DFT results

1. C at the Cu(001)/TiN(001) coincidence interface, most stable site, one solute atom per 0.83 nm², matched at 13:9 surface cells, rotated by 33.7°, TiN strained by 1.5% and 1.5%: r²SCAN (remark: an idealized interface, with no sites tried inside the TiN) shortest C-Cu distance from the solute 1.96 Å, shortest C-Ti distance from the solute 2.04 Å, Bader charge of the C solute -1.23 e, Voronoi volume of the C solute 8.3 Å³